First-principles data

InGaZnO4 with an amorphous structure, O atom (bonded to 3 In and 1 Ga; 3.35 Å from the defect) at interstitial H (charge -1; as a hydroxyl; nearest metals Ga at 2.5 Å, In at 2.7 Å, In at 2.9 Å, In at 2.9 Å and Zn at 3.0 Å) / DFT-r2SCAN (remark: such values missed their lab check; a learned potential made the glass; it may ionize in a larger cell; metals trap two of the electrons, and in HSE06 such forms are almost never as stable as charge +1; includes a lasting rearrangement of the glass) / nuclear quadrupole coupling constant C_Q of ¹⁷O 1.99 MHz / η (EFG) 0.84